{"compound": "SiO₂ (amorphous, dried, strained exposed Si, 1.4 free OH/nm²)", "system": "reaction O-H* + B2H6 → O-B2H5* + H2, slab cell with a surface area of 1.45 nm²", "method": "optB88-vdW//r2SCAN+rVV10", "remark": "r2SCAN+rVV10 missed its lab check on barriers; one patch of a glass that a learned potential made; other bonds change too; the slab has a lower form", "activation energy Ea referenced to the adsorbed state [eV]": 1.14, "transition-state energy relative to the separated reactants [eV]": 0.62}
{"compound": "the gas-phase reaction Ru(MeCp)(dmpd) + NH3 → Ru(dmpd)(NH2) + MeCpH", "system": "dmpd: 2,4-dimethylpentadienyl", "method": "transition-state theory on ωB97M(2)//PBE0-D3(BJ)", "remark": "not checked against measurements; the saddle lies below the separated products; the barrier from the reactants' complex may be much higher", "decadic logarithm of the rate per molecule (s⁻¹) at T = 200 °C with 100 Pa of the co-reactant": -20.9, "decadic logarithm of the rate per molecule (s⁻¹) at T = 300 °C with 100 Pa of the co-reactant": -17.0, "decadic logarithm of the rate per molecule (s⁻¹) at T = 400 °C with 100 Pa of the co-reactant": -14.2}
{"compound": "nitrogen incorporated in place of oxygen in an amorphous oxide of In, Ga and Zn in the atomic ratio 4:1:1", "method": "DD-PBE0", "remark": "a learned potential made the glass; not checked against measurements, and a related check on crystals missed", "std. dev. of the charge-state transition level ε(+1/-1) over sites [eV]": 0.24, "σ[ε(+1/-1) − EV] over sites [eV]": 0.26}
{"compound": "ferroelectric orthorhombic hafnia", "system": "vacancy–vacancy defect pair (V_O–V_O), charge +1, spin 1/2, on the O site with 3 Hf at a mean 2.10 Å and the O site with 4 Hf at a mean 2.18 Å, about C1 symmetry, nucleus: Hf with 6 O at 2.10 to 2.21 Å, with the most spin", "method": "DD-PBE0 on HSE06 geometries", "remark": "hardly checked against measurements for such a metal; the electron may be partly the host's own; the orbital term is left out, and may be large; the isotropic part lacks core polarization", "¹⁷⁷Hf isotropic hyperfine parameter a_iso [MHz]": 165, "axial hyperfine constant b of hafnium-177 with A∥ = a + 2b [MHz]": 11.7}
{"compound": "boron nitride", "space_group": "F4̄3m", "system": "shear displacement of 1/2[11̄0] across the (111) slip plane, glide-type plane, not shuffle", "method": "r2SCAN", "slip vector magnitude [Å]": 2.552}
{"compound": "gold", "space_group": "Fm3̄m", "system": "free-standing wire, 0.57 nm across and running along [100],, 6 atoms per period", "method": "PBEsol + non-self-consistent spin-orbit coupling on rescaled r2SCAN geometries", "remark": "partly reconstructed from the ideal cut", "density of states at the Fermi level [states/(eV atom)]": 0.246}
{"compound": "the reactant complex of the gas-phase abstraction Mo(PhEt)2 + H → Mo(cyclo[C(CHCH3)CHCHCHCHCH])(PhEt) + H2", "system": "doublet; PhEt: ethylbenzene", "method": "r2SCAN-D4//ωB97X-D3(BJ)", "remark": "not checked against measurements", "ΔH(298 K) relative to separated reactants [kJ mol⁻¹]": -6.8}
{"compound": "low-density a-InGaZnO₄ model with ρ = 4.75 g·cm⁻³", "system": "O atom (neighbours Zn at 1.87 Å (which has 3 O), Zn at 1.95 Å (4 O), Ga at 2.04 Å (3 O); 2.96 Å from the defect) at an O vacancy (charge 0; the missing O was bonded to 1 In and 2 Ga; nearest metals Ga at 1.5 Å, In at 1.9 Å, Ga at 2.7 Å, Zn at 3.2 Å and Zn at 3.3 Å)", "method": "r2SCAN with a full core hole", "remark": "such values missed their lab check; a learned potential made the glass", "ΔE_onset (O K-edge XAS, relative to the same atom without the defect) [eV]": -0.67, "shift in the center of gravity of the O K-edge absorption relative to the same atom without the defect [eV]": 0.09}
{"compound": "gaseous MoCp(OH)2", "system": "name: (cyclopentadienyl)dihydroxomolybdenum", "method": "binary-encounter-Bethe (BEB) theory on Hartree-Fock orbitals with an ωB97M-V threshold", "remark": "not checked against measurements; Hartree-Fock's electronic state may differ from DFT's; a ground state's spin is unsure", "total electron ionization (EI) cross-section maximum [Å²]": 19.0, "E(σ_max) for electron-impact ionization [eV]": 80}
{"compound": "reaction Ru(cymene)(chd)* + O* → Ru(cyclo[C(CH(CH3)2)CHCHC(CH2)CHCH])(chd)* + OH* on Ru(0001)", "system": "chd: 1,3-cyclohexadiene, cymene: p-cymene", "method": "harmonic transition-state theory on RPBE//rev-vdW-DF2", "base-10 logarithm of the per-site forward rate constant in s⁻¹ at 200 °C and unit coverages": -0.8, "base-10 logarithm of the per-site forward rate constant in s⁻¹ at 300 °C and unit coverages": 1.6, "base-10 logarithm of the per-site forward rate constant in s⁻¹ at 400 °C and unit coverages": 3.3, "log10(k_rev/s⁻¹) at 300 °C, per site at unit coverages": -8.2}
{"compound": "tetragonal (P42/nmc) Hf₀.₅Zr₀.₅O₂ co-doped with Y on 6.25% and Ti on 3.12% of the cation sites, with compensating vacancies on 1.56% of the O sites", "system": "fully relaxed Zr₁₅Hf₁₄Y₂TiO₆₃ supercell, one special quasi-random structure", "method": "HSE06", "remark": "not checked against measurements", "smallest of the three pseudocubic lattice parameters [Å]": 5.084, "intermediate pseudocubic lattice parameter [Å]": 5.085, "longest pseudocubic lattice constant [Å]": 5.163}
{"compound": "a-Si₃N₄ with 4.3 NH₂/nm² and 4.3 NH/nm²", "system": "reaction N-H* + Ru(EtCp)2 → N-Ru(EtCp)* + EtCpH (Ru(EtCp)2 = bis(ethylcyclopentadienyl)ruthenium) at a full inhibitor layer of benzotriazole (bound by benzotriazole + NH2* → C6H4N3* + NH3; 3.4 per nm²), less one molecule per cell,, at a gas pressure of 10 Pa, in a 1.16 nm² simulation cell", "method": "transition-state theory on r2SCAN+rVV10", "remark": "not checked against measurements; its edge-sharing tetrahedra may be unusually reactive; one patch of a glass that a learned potential made; the slab has a lower form; with estimated vibrations", "log10(r_net / s⁻¹) per site at 150 °C, competing reactions neglected": -23.8, "log10(r_net / s⁻¹) per site at 250 °C, competing reactions neglected": -19.6, "log10(r_net / s⁻¹) per site at 350 °C, competing reactions neglected": -16.6}
{"compound": "2H-WSe2", "space_group": "P63/mmc", "system": "Ti on W's site, 2H polytype, at the measured lattice, charge -2", "method": "r2SCAN", "remark": "such values missed their lab check, which had only other elements", "Se 3d core-electron binding energy shift ΔCEBE referenced to defect-free bulk (initial-state model, mean of 6 atoms at a distance of 2.5 Å from the defect centre) [eV]": -1.23, "W 4f core-electron binding energy shift ΔCEBE referenced to defect-free bulk (initial-state model, mean of 6 atoms at a distance of 3.3 Å from the defect centre) [eV]": -0.87, "Se 3d core-electron binding energy shift ΔCEBE referenced to defect-free bulk (initial-state model, mean of 3 atoms at a distance of 4.1 Å from the defect centre) [eV]": -0.69}
{"compound": "amorphous oxide with a metal composition of In:Ga:Zn = 5:1:3", "system": "Ga atom (bonded to 4 O at 1.83 to 1.87 Å), defect-free, melt-quenched sample 1", "method": "HSE06 on r2SCAN geometries", "remark": "such values missed their lab check; a learned potential made the glass", "⁷¹Ga NMR quadrupolar coupling parameter C_Q [MHz]": 17.7}
{"compound": "pristine Pt(111)", "system": "reaction HfCpCl3 → HfCl3* + C5H5* (HfCpCl3 = trichloro(cyclopentadienyl)hafnium), at a gas pressure of 10 Pa, in a 1.07 nm² simulation cell", "method": "transition-state theory on optB88-vdW//r2SCAN+rVV10", "remark": "r2SCAN+rVV10 missed its lab check on sticking probabilities; a lower path may exist; its electronic state is in doubt; the saddle covers only part of the step; with estimated vibrations", "Arrhenius Ea of the reaction from the adsorbed state at 250 °C [eV]": 0.69, "log10 of the surface reaction rate constant relative to the adsorbed state, k in s⁻¹, T = 250 °C": 6.1, "log10 kr (reverse reaction, kr in s⁻¹) at 250 °C": -8.0, "base-10 logarithm of the reactive sticking coefficient, 250 °C": 0.0}
{"compound": "Li2IrIn", "space_group": "F-43m", "method": "RPBE + Boltzmann transport with electron-phonon scattering", "remark": "the same calculation in r2SCAN missed its lab check on Hall coefficients for a constant mean free path", "295 K ordinary Hall coeff. (low field, − for electrons, + for holes) [×10⁻¹⁰ m³/C]": 1.26, "lattice-scattering-limited Hall mobility at 295 K [cm2/V·s]": 15}